Relaxed structures from a DFT study of interstitial Cu near the interface of Si4O5N2 on Si(001)

They can include metastable forms and reference structures, such as a clean host or a free molecule. Learned potentials proposed many of the starting structures, and made any amorphous part.

A periodic cell (CuH6N22O54Si154, charge +1), relaxed in r2SCAN:
237
Lattice="11.5491 0 0 0 11.5491 0 -0.5436 -0.5228 28.8671" pbc="T T T"
Cu 1.404 6.088 0.1
O 10.908 7.328 0.115
O 0.399 11.396 0.279
O 3.3 11.356 0.316
Si 10.303 11.441 0.489
Si 2.18 3.491 0.597
Si 9.295 3.839 0.576
O 5.04 6.031 0.605
Si 4.636 7.592 0.596
Si 4.947 11.271 0.611
Si 5.192 3.285 0.814
Si 9.458 7.471 0.996
Si 1.842 11.42 1.103
Si 2.418 7.729 1.199
O 5.692 8.11 1.721
Si 9.556 1.794 1.816
Si 5.451 5.235 2.028
Si 9.546 9.601 1.955
Si 5.496 1.465 2.126
Si 1.798 5.387 2.172
Si 9.376 5.531 2.215
Si 1.839 1.858 2.263
Si 5.554 9.671 2.262
Si 1.783 9.562 2.433
H 3.08 7.229 2.475
Si 7.585 1.726 3.271
Si 11.342 1.867 3.421
Si 7.381 5.615 3.405
Si 7.617 9.667 3.398
Si 11.359 5.56 3.48
Si 11.303 9.473 3.535
Si 3.718 1.699 3.636
Si 3.698 5.476 3.587
Si 3.708 9.546 3.734
Si 7.501 3.657 4.734
Si 7.494 7.615 4.704
Si 7.59 -0.057 4.831
Si 11.354 7.514 4.836
Si 11.361 11.461 4.804
Si 11.374 3.69 4.893
Si 3.691 7.488 4.896
Si 3.73 3.612 4.978
Si 3.667 11.424 5.056
Si 9.397 7.536 6.148
Si 9.477 -0.097 6.213
Si 9.407 3.7 6.183
Si 1.733 7.528 6.208
Si 5.643 7.552 6.195
Si 5.672 11.427 6.239
Si 1.752 3.668 6.259
Si 5.676 3.654 6.252
Si 1.683 11.427 6.253
Si 1.711 9.474 7.546
Si 9.443 9.481 7.521
Si 1.728 1.765 7.628
Si 5.645 1.754 7.625
Si 9.453 1.795 7.594
Si 1.746 5.619 7.592
Si 5.653 5.623 7.565
Si 9.418 5.632 7.553
Si 5.621 9.479 7.562
Si 3.686 1.75 8.934
Si 3.701 5.63 8.926
Si 11.354 5.627 8.937
Si 3.651 9.494 8.88
Si 7.54 9.487 8.923
Si 11.358 9.482 8.912
Si 7.546 1.752 8.976
Si 11.368 1.772 8.972
Si 7.535 5.629 8.964
Si -0.174 -0.167 10.324
Si 3.663 -0.172 10.294
Si 7.529 -0.169 10.341
Si -0.172 3.692 10.305
Si 3.688 3.675 10.271
Si 7.524 3.682 10.293
Si -0.171 7.583 10.28
Si 3.663 7.594 10.261
Si 7.534 7.581 10.293
Si 9.44 3.642 11.629
Si 1.774 3.657 11.644
Si 5.598 3.685 11.642
Si 9.467 7.603 11.637
Si 5.584 7.659 11.618
Si 1.766 -0.174 11.695
Si 5.566 -0.164 11.675
Si 9.46 -0.162 11.698
Si 1.751 7.557 11.661
Si 9.483 5.612 12.851
Si 5.537 5.696 12.858
Si 5.564 1.756 13.026
Si 1.757 5.586 12.97
Si 1.748 1.753 13.066
Si 9.445 1.757 13.065
Si 1.807 9.459 13.085
Si 5.616 9.52 13.121
Si 9.452 9.488 13.086
Si 7.517 5.774 14.05
Si -0.212 5.435 14.256
Si 3.693 5.673 14.318
Si -0.182 1.705 14.447
Si 7.481 1.722 14.388
Si 3.674 1.81 14.444
Si -0.147 9.414 14.403
Si 3.713 9.456 14.535
Si 7.557 9.62 14.522
Si 7.327 3.856 15.291
Si -0.124 7.361 15.533
Si 7.527 7.546 15.6
Si -0.181 -0.244 15.81
Si 3.735 -0.104 15.823
Si -0.264 3.609 15.841
Si 3.61 3.805 15.753
Si 3.73 7.473 15.883
Si 7.622 -0.02 16.06
Si 9.067 3.854 16.752
Si 5.621 4.441 16.805
Si 9.487 7.081 16.778
Si 1.681 6.877 16.937
Si 1.746 0.169 17.03
H 1.728 1.667 17.046
Si 5.775 6.794 16.952
Si 1.7 4.371 17.069
Si 5.582 -0.049 17.315
N 9.287 5.425 17.414
Si 9.681 -0.05 17.471
O 8.305 2.756 17.786
O 1.358 7.839 18.24
O 5.362 10.102 18.214
N 5.654 1.336 18.434
O 6.04 3.949 18.352
N 9.775 7.628 18.42
O 10.248 1.112 18.518
O 6.271 6.966 18.514
O 9.472 10.23 18.465
Si 6.902 2.595 18.61
O 1.978 3.71 18.555
Si 9.702 6 18.947
Si 1.842 -0.061 19.365
Si 9.385 8.931 19.423
O 11.131 5.431 19.462
N 3.558 -0.111 19.619
O 3.408 8.659 19.568
Si 4.422 9.93 19.554
Si 1.799 8.369 19.695
Si 4.54 1.311 19.791
Si 7.133 7.053 19.884
Si 10.866 1.321 20.021
N 1.044 1.482 19.953
Si 1.923 3.032 20.029
N 7.796 8.654 20.012
O 7.4 2.317 20.117
N 8.482 5.914 20.124
N 1.181 9.986 20.068
N 3.486 2.52 20.567
O 1.35 7.094 20.69
O 7.555 -0.311 20.802
Si 0.448 5.689 20.815
O 10.362 9.027 20.773
O 5.405 9.693 20.817
O 10.595 0 20.906
O 10.136 2.508 20.863
H 6.149 6.825 20.945
O 1.326 4.285 20.981
Si 7.01 9.736 21.061
Si 7.044 1.174 21.234
Si -0.115 10.199 21.181
N 5.365 1.147 21.349
Si 9.01 5.63 21.724
N 10.748 5.851 22.031
H 2.89 0.531 22.092
Si 3.877 1.613 22.066
Si 9.251 2.66 22.234
O 8.625 4.146 22.238
O 8.002 1.638 22.454
O 8.101 6.67 22.578
O 7.312 9.261 22.598
O 0.517 10.394 22.681
Si 7.221 7.808 23.302
O 5.634 7.41 23.361
O 10.201 2.422 23.515
O 3.948 2.057 23.639
Si 10.951 6.187 23.703
H 1.19 4.706 23.809
O 10.789 7.781 24.003
Si 1.016 10.904 24.159
H 7.033 4.406 24.307
N 0.843 5.492 24.348
O 3.207 8.073 24.35
O 2.531 -0.076 24.365
O 9.668 5.557 24.492
O 0.086 0.576 24.665
Si 4.702 7.519 24.677
Si 3.589 1.044 24.897
Si 10.491 1.679 24.908
N 7.832 7.755 24.909
N 0.875 9.49 25.121
N 7.094 4.957 25.153
Si 8.363 6.093 25.292
Si 10.895 8.774 25.284
O 4.927 0.292 25.416
O 4.593 6.043 25.389
O 9.786 9.933 25.412
O 9.221 0.944 25.596
Si 2.191 8.516 25.555
N 5.378 8.657 25.778
O 10.964 2.86 25.913
Si 1.379 5.575 25.975
Si 7.059 8.847 26.012
N 7.28 10.568 26.017
O 3.024 1.954 26.114
Si 5.726 5.149 26.164
Si 8.905 11.036 26.229
O 1.81 7.1 26.279
O 2.478 4.472 26.396
Si 5.943 -0.062 26.644
O 10.865 7.883 26.636
O 2.957 9.415 26.646
N 5.098 3.672 26.785
N 8.838 6.132 26.929
Si 3.412 3.276 26.994
N 0.061 5.256 27.13
Si 4.461 9.136 27.134
O 6.508 1.311 27.3
Si -0.406 3.556 27.337
O 6.281 6.013 27.438
Si 10.403 6.53 27.376
O 7.444 8.377 27.53
O 9.23 11.023 27.823
Si 6.085 2.761 27.923
Si 7.608 6.797 27.943
N 5.103 10.557 27.87
O 0.712 2.708 28.132
O 4.406 7.874 28.125
O 9.902 3.58 28.33
O 7.437 3.459 28.476
N 3.183 2.965 28.707

A periodic cell (CuH6N22O54Si154, charge +1), relaxed in HSE06:
237
Lattice="11.5491 0 0 0 11.5491 0 -0.5436 -0.5228 28.8671" pbc="T T T"
Cu 1.417 6.111 0.009
O 10.897 7.283 0.096
O 0.404 11.345 0.325
O 3.305 11.308 0.352
Si 10.309 11.411 0.511
Si 2.193 3.532 0.627
Si 9.296 3.809 0.576
O 5.169 6.036 0.63
Si 4.949 11.249 0.633
Si 4.687 7.568 0.716
Si 5.185 3.286 0.819
Si 9.46 7.44 0.985
Si 1.851 11.38 1.137
Si 2.45 7.684 1.297
Si 9.565 1.775 1.83
O 5.747 8.111 1.812
Si 9.567 9.572 1.965
Si 5.487 1.464 2.134
Si 5.504 5.218 2.052
Si 1.823 5.5 2.179
Si 9.397 5.508 2.217
Si 1.843 1.853 2.256
Si 5.592 9.687 2.302
Si 1.815 9.529 2.504
Si 7.587 1.724 3.274
Si 11.352 1.868 3.428
Si 7.419 5.605 3.433
Si 7.654 9.672 3.425
Si 11.38 5.563 3.486
Si 3.714 1.73 3.643
Si 3.728 5.555 3.56
Si 11.312 9.463 3.563
Si 3.748 9.576 3.772
Si 7.512 3.649 4.75
Si 7.515 7.617 4.718
Si 11.366 -0.084 4.811
Si 7.606 -0.046 4.846
Si 11.379 3.696 4.895
Si 3.717 7.521 4.905
Si 11.356 7.506 4.854
Si 3.722 3.674 4.952
Si 3.675 -0.088 5.077
Si 5.685 -0.109 6.248
Si 9.49 -0.086 6.225
Si 5.668 3.673 6.242
Si 9.416 3.7 6.192
Si 1.747 7.536 6.208
Si 9.407 7.538 6.167
Si 5.663 7.561 6.206
Si 1.686 -0.113 6.261
Si 1.757 3.685 6.256
Si 1.72 9.48 7.547
Si 9.452 9.49 7.529
Si 1.737 1.78 7.625
Si 5.647 1.774 7.622
Si 9.464 1.803 7.604
Si 1.756 5.63 7.595
Si 5.662 5.631 7.57
Si 9.425 5.632 7.562
Si 5.632 9.49 7.567
Si 3.691 1.757 8.933
Si 3.71 5.637 8.928
Si 11.363 5.636 8.939
Si 3.66 9.501 8.88
Si 7.548 9.498 8.927
Si 11.368 9.491 8.914
Si -0.169 1.784 8.975
Si 7.549 1.765 8.973
Si 7.542 5.635 8.969
Si -0.165 -0.158 10.322
Si 3.668 -0.164 10.292
Si 7.533 -0.156 10.339
Si -0.163 3.702 10.306
Si 3.694 3.682 10.269
Si 7.531 3.689 10.294
Si -0.165 7.593 10.28
Si 3.668 7.602 10.26
Si 7.54 7.589 10.292
Si 9.448 3.65 11.626
Si 1.782 3.665 11.642
Si 5.604 3.688 11.637
Si 9.472 7.614 11.635
Si 5.589 7.667 11.615
Si 1.772 -0.167 11.694
Si 5.571 -0.157 11.671
Si 9.466 -0.151 11.692
Si 1.755 7.565 11.658
Si 9.49 5.621 12.843
Si 5.54 5.7 12.846
Si 5.567 1.762 13.021
Si 1.762 5.594 12.964
Si 1.753 1.761 13.061
Si 9.45 1.766 13.06
Si 1.81 9.466 13.082
Si 5.62 9.527 13.117
Si 9.455 9.498 13.081
Si 7.52 5.779 14.034
Si -0.206 5.443 14.249
Si 3.7 5.676 14.306
Si -0.178 1.716 14.44
Si 7.485 1.726 14.38
Si 3.678 1.816 14.437
Si -0.146 9.422 14.4
Si 3.716 9.46 14.528
Si 7.559 9.629 14.516
Si 7.33 3.863 15.276
Si -0.122 7.366 15.527
Si 7.53 7.547 15.58
Si 3.613 3.812 15.739
Si -0.183 -0.231 15.802
Si 3.733 -0.098 15.813
Si -0.263 3.62 15.831
Si 3.738 7.471 15.866
Si 7.618 -0.011 16.055
Si 9.063 3.86 16.742
Si 5.624 4.447 16.786
Si 9.483 7.078 16.764
Si 5.781 6.797 16.938
Si 1.691 6.874 16.919
Si 1.745 0.191 17.015
H 1.729 1.691 17.012
Si 1.705 4.373 17.055
Si 5.571 -0.037 17.31
N 9.284 5.428 17.407
Si 9.677 -0.04 17.465
O 8.293 2.757 17.764
O 1.386 7.831 18.225
O 5.352 10.119 18.209
O 6.034 3.949 18.33
N 5.64 1.347 18.423
N 9.756 7.634 18.401
O 9.466 10.232 18.442
O 10.238 1.11 18.525
O 1.977 3.715 18.542
O 6.278 6.978 18.496
Si 6.893 2.598 18.594
Si 9.69 6.012 18.938
Si 1.84 -0.049 19.348
Si 9.38 8.94 19.406
O 11.118 5.449 19.454
Si 4.419 9.945 19.549
N 3.552 -0.099 19.609
O 3.412 8.671 19.569
Si 1.807 8.372 19.679
Si 4.531 1.324 19.783
N 1.04 1.49 19.938
Si 7.13 7.071 19.87
Si 10.865 1.317 20.023
Si 1.915 3.041 20.017
N 7.795 8.67 20.005
N 1.185 9.99 20.039
O 7.395 2.313 20.097
N 8.473 5.932 20.117
N 3.473 2.524 20.565
O 1.346 7.104 20.675
O 10.369 9.03 20.742
O 7.549 -0.303 20.817
Si 0.439 5.704 20.801
O 5.404 9.709 20.808
O 10.612 -0.007 20.904
O 10.136 2.487 20.885
H 6.141 6.848 20.928
O 1.314 4.297 20.96
Si 7.006 9.743 21.059
Si 7.033 1.185 21.222
Si -0.102 10.19 21.161
N 5.356 1.161 21.333
Si 9 5.641 21.714
N 10.736 5.867 22.015
H 2.887 0.523 22.082
Si 3.869 1.61 22.059
Si 9.238 2.661 22.241
O 8.63 4.152 22.217
O 7.975 1.659 22.446
O 8.082 6.669 22.573
O 7.3 9.256 22.592
O 0.535 10.36 22.659
Si 7.206 7.808 23.299
O 5.62 7.423 23.368
O 10.155 2.421 23.545
O 3.949 2.033 23.637
Si 10.936 6.176 23.689
H 1.159 4.673 23.75
O 10.79 7.764 24.016
Si 1.006 10.881 24.14
H 7.025 4.388 24.297
N 0.82 5.447 24.307
O 3.211 8.073 24.347
O 2.508 -0.073 24.361
O 9.646 5.555 24.469
O 0.047 0.538 24.616
Si 4.695 7.504 24.689
Si 3.583 1.027 24.897
Si 10.47 1.642 24.912
N 7.808 7.747 24.909
N 7.082 4.946 25.136
N 0.871 9.476 25.114
Si 8.345 6.087 25.274
Si 10.893 8.755 25.296
O 4.904 0.251 25.422
O 4.585 6.02 25.374
O 9.774 9.899 25.441
Si 2.181 8.49 25.543
O 9.209 0.905 25.61
N 5.359 8.608 25.833
O 10.984 2.781 25.94
Si 1.355 5.532 25.928
Si 7.041 8.823 26.033
N 7.264 10.542 26.043
O 3.038 1.942 26.12
Si 5.721 5.136 26.152
O 1.785 7.056 26.214
Si 8.894 11.003 26.255
O 2.463 4.449 26.379
O 10.869 7.86 26.643
Si 5.915 -0.094 26.656
O 2.936 9.351 26.669
N 5.096 3.665 26.787
N 8.827 6.119 26.908
Si 3.409 3.272 26.992
N 0.029 5.219 27.07
Si 4.434 9.091 27.182
O 6.463 1.286 27.307
Si -0.413 3.53 27.339
O 6.276 6.012 27.414
Si 10.393 6.5 27.355
O 7.447 8.356 27.542
O 9.236 10.998 27.845
Si 6.071 2.744 27.925
Si 7.607 6.774 27.932
N 5.082 10.527 27.886
O 0.707 2.739 28.182
O 4.342 7.883 28.239
O 9.881 3.554 28.313
O 7.426 3.417 28.494
N 3.183 2.996 28.713
H 1.357 7.302 28.726

A periodic cell (CuH12N44O108Si308, charge +1), relaxed in HSE06:
473
Lattice="11.5491 11.5491 0 -11.5491 11.5491 0 -0.5436 -0.5228 28.8671" pbc="T T T"
Cu 1.419 6.112 0.009
O -0.657 7.283 0.098
O -0.634 18.831 0.16
O -8.247 11.33 0.347
O 0.401 11.335 0.333
O -11.157 11.362 0.329
O 3.304 11.295 0.361
Si -1.243 11.414 0.518
Si 10.299 11.415 0.522
Si 2.19 3.515 0.63
Si -2.259 3.81 0.581
O 5.168 6.032 0.636
Si -6.606 11.244 0.632
Si 4.948 11.252 0.64
Si -2.244 15.377 0.572
O 5.155 17.581 0.615
Si -6.974 7.54 0.678
Si 4.69 7.565 0.721
Si 2.198 15.129 0.665
Si -6.368 14.826 0.825
Si 5.183 14.847 0.829
Si -2.094 7.44 0.987
Si -2.073 18.994 1.001
Si 2.277 19.14 1.04
Si -9.704 11.352 1.138
Si 1.849 11.377 1.146
Si 2.452 7.675 1.304
O 5.747 8.11 1.818
Si -1.978 13.335 1.827
Si 9.556 13.326 1.839
O -5.989 8.075 1.86
Si -1.993 9.57 1.966
Si 9.566 9.573 1.978
Si 1.803 17.082 2.047
Si -6.062 13.004 2.139
Si 5.483 13.018 2.138
Si -6.048 16.761 2.057
Si 5.47 16.79 2.056
Si -2.165 5.51 2.22
Si 1.815 5.487 2.179
Si 1.847 13.4 2.248
Si -2.156 17.061 2.226
Si -6.013 9.664 2.302
Si 5.591 9.687 2.308
Si -9.711 13.38 2.257
Si 1.823 20.976 2.4
Si 1.809 9.521 2.506
Si -3.961 13.271 3.269
Si 7.579 13.272 3.279
Si -0.199 1.865 3.43
Si -4.15 5.604 3.426
Si -3.929 9.649 3.398
Si 7.651 9.672 3.43
Si -0.189 13.412 3.425
Si -4.133 17.149 3.434
Si -0.141 17.109 3.441
Si -0.178 5.561 3.486
Si 3.654 17.113 3.526
Si -0.203 21.004 3.532
Si 3.719 5.551 3.559
Si -0.245 9.458 3.563
Si -7.841 13.276 3.642
Si 3.706 13.276 3.644
Si -7.855 9.568 3.755
Si 3.743 9.574 3.774
Si -4.046 7.61 4.715
Si 7.511 7.613 4.718
Si -4.041 15.194 4.749
Si 7.502 15.201 4.747
Si 11.372 11.45 4.797
Si -3.96 11.485 4.824
Si -0.19 11.462 4.808
Si 7.599 11.501 4.849
Si -0.188 19.047 4.825
Si -0.176 3.694 4.894
Si -0.199 7.503 4.853
Si 3.712 7.519 4.904
Si 3.706 15.237 4.93
Si -0.166 15.254 4.872
Si 3.702 19.065 4.888
Si -7.835 15.219 4.951
Si -7.903 11.45 5.063
Si 3.672 11.459 5.077
Si -2.133 19.082 6.15
Si -2.141 3.698 6.187
Si -2.151 7.535 6.161
Si 1.742 7.534 6.206
Si -5.904 7.558 6.194
Si 5.659 7.558 6.204
Si -5.884 11.428 6.227
Si 5.678 11.438 6.25
Si -2.075 11.452 6.21
Si 9.492 11.453 6.213
Si -5.887 15.218 6.237
Si -2.127 15.25 6.176
Si 1.752 15.233 6.246
Si 5.65 15.226 6.227
Si 1.74 19.084 6.197
Si 1.751 3.684 6.255
Si -9.875 11.438 6.265
Si 1.68 11.433 6.258
Si -2.104 9.486 7.523
Si 1.716 9.479 7.545
Si 9.452 9.482 7.518
Si 1.714 21.025 7.542
Si 1.729 1.78 7.626
Si -5.896 5.63 7.561
Si -2.129 5.63 7.558
Si 1.751 5.629 7.594
Si -5.926 9.485 7.557
Si 5.627 9.487 7.566
Si -5.914 13.312 7.607
Si -2.093 13.347 7.587
Si 1.731 13.329 7.618
Si 5.636 13.327 7.613
Si 9.46 13.345 7.594
Si -5.892 17.176 7.566
Si -2.123 17.179 7.551
Si 1.75 17.178 7.586
Si -0.191 5.635 8.935
Si 3.706 5.635 8.925
Si -7.895 9.499 8.873
Si -4.009 9.495 8.918
Si -0.187 9.49 8.908
Si 3.656 9.5 8.877
Si 7.548 9.493 8.919
Si -7.863 13.303 8.928
Si 3.684 13.306 8.928
Si -0.189 17.183 8.931
Si 3.703 17.185 8.921
Si -0.185 21.038 8.909
Si -0.178 1.784 8.972
Si -4.015 5.633 8.96
Si -4.008 13.31 8.957
Si -0.178 13.33 8.963
Si 7.543 13.312 8.961
Si -4.007 17.182 8.958
Si -0.17 -0.159 10.318
Si -4.022 3.687 10.286
Si -0.168 3.701 10.302
Si -7.885 7.6 10.255
Si -4.015 7.587 10.285
Si -0.17 7.593 10.275
Si 3.665 7.6 10.258
Si 7.538 7.585 10.286
Si -7.885 11.382 10.288
Si -4.021 11.391 10.329
Si -0.17 11.391 10.316
Si 3.665 11.385 10.289
Si 7.529 11.391 10.33
Si -7.858 15.228 10.265
Si -4.022 15.234 10.282
Si -0.168 15.248 10.296
Si 3.688 15.23 10.264
Si -0.169 19.14 10.274
Si -2.106 3.649 11.62
Si 1.778 3.663 11.638
Si -2.083 7.613 11.628
Si -5.964 7.666 11.609
Si 5.587 7.666 11.609
Si -5.946 15.237 11.63
Si -2.105 15.196 11.616
Si 1.776 15.212 11.636
Si 5.601 15.236 11.63
Si -2.081 19.16 11.629
Si 1.751 7.564 11.654
Si -9.782 11.381 11.688
Si -5.98 11.392 11.665
Si -2.088 11.397 11.685
Si 1.767 11.382 11.688
Si 5.569 11.391 11.666
Si 9.461 11.397 11.687
Si 1.751 19.113 11.652
Si -2.061 5.62 12.838
Si -6.009 5.698 12.84
Si 5.542 5.699 12.841
Si -2.061 17.167 12.837
Si 1.761 5.593 12.96
Si -5.981 13.312 13.016
Si 5.566 13.311 13.016
Si 1.76 17.142 12.959
Si -2.101 1.765 13.055
Si 1.75 1.759 13.057
Si -9.744 9.464 13.078
Si -5.931 9.527 13.111
Si -2.098 9.498 13.076
Si 1.805 9.465 13.078
Si 5.618 9.526 13.112
Si 9.451 9.497 13.076
Si -2.101 13.315 13.053
Si 1.75 13.309 13.057
Si -4.03 5.778 14.027
Si -4.029 17.328 14.028
Si -0.208 5.443 14.242
Si -0.208 16.992 14.244
Si 3.7 5.677 14.3
Si 3.698 17.225 14.299
Si -0.18 1.712 14.436
Si -0.149 9.423 14.395
Si -4.064 13.279 14.376
Si -0.18 13.263 14.435
Si 7.483 13.277 14.376
Si -7.873 13.365 14.431
Si 3.675 13.365 14.432
Si -0.149 20.969 14.395
Si -7.835 9.461 14.522
Si 3.714 9.46 14.524
Si -3.992 9.63 14.511
Si 7.558 9.627 14.513
Si -4.222 3.865 15.272
Si -4.219 15.416 15.274
Si -0.121 7.365 15.522
Si -0.122 18.913 15.526
Si -4.018 7.546 15.574
Si 7.533 7.544 15.577
Si 3.608 3.813 15.734
Si 3.605 15.362 15.736
Si -0.267 3.619 15.825
Si -11.735 11.315 15.8
Si -0.186 11.319 15.801
Si -7.817 11.452 15.808
Si 3.731 11.452 15.81
Si -0.266 15.169 15.826
Si -7.81 7.471 15.861
Si 3.742 7.471 15.864
Si -3.931 11.541 16.052
Si 7.616 11.54 16.052
Si -2.488 3.861 16.737
Si -2.486 15.412 16.74
Si -2.065 7.079 16.759
Si -5.929 15.996 16.782
Si 5.619 15.996 16.781
Si -2.064 18.626 16.767
Si -5.766 6.797 16.931
Si 5.786 6.796 16.938
Si 1.693 6.875 16.913
Si 1.693 18.425 16.916
Si -9.805 11.741 17.011
Si 1.744 11.743 17.012
H -9.825 13.241 17.003
H 1.725 13.242 17.005
Si 1.7 4.374 17.05
Si 1.7 15.923 17.054
Si -5.977 11.514 17.306
Si 5.57 11.513 17.308
N -2.264 5.429 17.403
N -2.26 16.976 17.411
Si -1.873 11.514 17.466
Si 9.674 11.507 17.462
O -3.258 2.758 17.759
O -3.257 14.305 17.757
O 1.387 7.831 18.22
O -6.195 10.12 18.203
O 5.352 10.12 18.207
O 1.389 19.383 18.222
O -5.514 15.499 18.326
O 6.033 15.499 18.325
N -1.793 7.636 18.397
O -2.08 10.233 18.439
O 9.46 10.232 18.442
N -5.908 12.898 18.419
N 5.637 12.898 18.421
N -1.794 19.184 18.403
O -1.31 1.109 18.521
O 1.978 3.715 18.537
O -5.264 6.98 18.488
O 6.293 6.975 18.493
O -1.313 12.662 18.53
O 1.976 15.263 18.54
Si -4.654 14.148 18.59
Si 6.891 14.147 18.59
Si -1.859 6.013 18.935
Si -1.857 17.562 18.945
Si -9.708 11.501 19.346
Si 1.839 11.502 19.348
Si -2.166 8.941 19.404
Si -2.171 20.49 19.409
O -0.431 5.452 19.452
Si -7.127 9.948 19.545
Si 4.42 9.947 19.549
O -0.427 17.005 19.462
O -8.134 8.674 19.563
O 3.413 8.672 19.563
N -7.994 11.453 19.604
N 3.552 11.451 19.607
Si 1.808 8.373 19.675
Si 1.81 19.923 19.677
Si -7.015 12.875 19.781
Si 4.53 12.875 19.784
N 1.041 1.492 19.933
Si -4.417 7.075 19.866
N 1.04 13.041 19.938
Si -4.413 18.617 19.877
Si -0.683 1.316 20.02
Si 1.917 3.042 20.013
N -3.752 8.674 20.002
N 7.795 8.67 20.012
N -10.362 9.993 20.037
N 1.186 9.99 20.036
Si -0.684 12.867 20.03
Si 1.915 14.594 20.019
N -3.074 5.934 20.113
O -4.149 13.864 20.092
O 7.395 13.86 20.092
N -3.068 17.482 20.126
N -8.074 14.075 20.562
N 3.472 14.074 20.567
O 1.347 7.105 20.67
O -1.176 9.028 20.739
O 1.353 18.658 20.673
O -1.177 20.581 20.74
Si 0.439 5.706 20.8
O -6.14 9.714 20.803
O 5.404 9.71 20.807
O 7.547 11.244 20.82
O -3.996 11.25 20.818
Si 0.44 17.261 20.812
O -1.412 2.487 20.883
H 6.136 6.843 20.924
H -5.41 6.852 20.92
O -0.935 11.538 20.903
O 10.616 11.542 20.902
O -1.404 14.033 20.902
O 1.314 4.299 20.955
O 1.317 15.852 20.961
Si -4.539 9.747 21.059
Si 7.005 9.741 21.069
Si -0.098 10.189 21.163
Si -4.509 12.74 21.224
Si 7.033 12.733 21.222
Si -0.098 21.74 21.164
N -6.188 12.716 21.329
N 5.355 12.713 21.332
Si -2.548 5.645 21.712
Si -2.538 17.201 21.73
N -0.812 5.87 22.014
N -0.804 17.435 22.029
H -8.653 12.07 22.078
H 2.891 12.069 22.081
Si -7.675 13.16 22.059
Si 3.869 13.16 22.065
Si -2.309 2.663 22.241
O -2.917 4.154 22.21
O -2.909 15.707 22.218
Si -2.301 14.217 22.263
O -3.57 13.215 22.448
O 7.975 13.211 22.443
O -3.469 6.674 22.565
O -4.244 9.259 22.59
O 7.296 9.259 22.601
O -3.468 18.234 22.565
O -11.009 10.361 22.659
O 0.543 10.359 22.658
Si -4.342 7.811 23.301
Si 7.212 7.81 23.317
O -5.927 7.43 23.365
O 5.625 7.422 23.379
O -1.395 2.424 23.546
O -7.596 13.585 23.635
O 3.948 13.584 23.64
O -1.396 13.982 23.573
Si -0.615 6.178 23.692
H 1.265 16.308 23.716
Si -0.599 17.719 23.718
H 1.147 4.664 23.759
O -0.758 7.765 24.018
Si -10.544 10.88 24.147
Si 1.006 10.886 24.144
O -0.762 19.299 24.085
H -4.524 4.382 24.301
N 0.817 5.446 24.31
O -8.33 8.091 24.343
H -4.476 15.929 24.349
N 0.846 17.01 24.309
O 3.218 8.067 24.354
O -9.044 11.486 24.359
O 2.507 11.483 24.365
O -1.908 5.556 24.464
O -1.913 17.093 24.454
O 0.044 0.541 24.613
O 0.041 12.085 24.612
Si -6.853 7.511 24.689
Si 4.704 7.504 24.702
Si -1.082 1.642 24.915
N -3.738 7.748 24.907
Si -7.963 12.58 24.898
Si 3.578 12.587 24.909
Si -1.065 13.205 24.944
N -3.737 19.3 24.923
N -4.47 4.944 25.137
N 0.874 9.475 25.113
N 0.876 21.032 25.124
N -4.439 16.505 25.177
Si -3.208 6.085 25.277
Si -0.654 8.756 25.299
Si -3.17 17.646 25.314
O -6.96 6.024 25.366
O 4.603 6.024 25.394
O -1.773 9.9 25.445
O -6.642 11.803 25.42
O 4.9 11.807 25.429
Si -0.644 20.302 25.356
Si -9.361 8.493 25.549
Si 2.185 8.49 25.546
O 9.781 9.904 25.469
O -2.334 12.457 25.62
O 9.207 12.456 25.611
N -6.184 8.612 25.831
N 5.361 8.615 25.84
O -0.571 2.784 25.942
Si 1.353 5.531 25.933
Si -4.504 8.826 26.033
Si 7.044 8.83 26.044
N -4.282 10.546 26.043
N 7.261 10.551 26.045
O -0.533 14.308 25.986
Si 1.338 17.09 25.959
O -8.502 13.5 26.119
O 3.033 13.499 26.129
Si -5.835 5.134 26.152
O 1.782 7.057 26.214
Si -5.806 16.697 26.179
O 1.805 18.615 26.216
Si -2.651 11.007 26.26
Si 8.892 11.008 26.267
O 2.464 4.452 26.382
O 2.467 16.011 26.388
O -0.681 7.858 26.643
O -8.602 9.36 26.668
O 2.937 9.35 26.672
Si -5.631 11.459 26.658
Si 5.912 11.461 26.663
O -0.651 19.458 26.729
N -6.448 15.225 26.803
N 5.09 15.217 26.793
N -2.723 6.118 26.909
N -2.678 17.719 26.936
Si -8.134 14.827 26.999
Si 3.394 14.834 27.011
N -0.006 16.794 27.002
N 0.027 5.218 27.073
Si -7.107 9.093 27.185
Si 4.435 9.094 27.189
Si -0.416 3.528 27.344
O -5.083 12.841 27.303
O 6.458 12.84 27.315
Si -0.404 15.155 27.347
O -5.273 6.016 27.407
Si -1.158 6.499 27.357
O -5.248 17.575 27.437
Si -1.088 18.057 27.423
O -4.093 8.357 27.54
O 7.44 8.378 27.558
Si -3.946 6.775 27.932
N -6.462 10.534 27.887
N 5.079 10.53 27.893
O -2.314 10.992 27.851
O 9.219 11.021 27.86
Si -5.478 14.293 27.936
Si 6.064 14.3 27.933
Si -3.913 18.347 27.947
O 0.707 2.735 28.18
O -7.172 7.896 28.248
O 4.337 7.884 28.245
O 0.703 14.396 28.233
O -1.664 3.553 28.325
O -1.687 15.127 28.295
O -4.121 3.42 28.491
O -4.135 14.967 28.518
H 1.217 18.847 28.548
H 1.365 7.303 28.731
N -8.369 14.542 28.718
N 3.183 14.546 28.729
